DFT (r2SCAN) gives Sn2Ni4LaCa (P-6m2) a cell volume per atom of 20 Å³ per atom.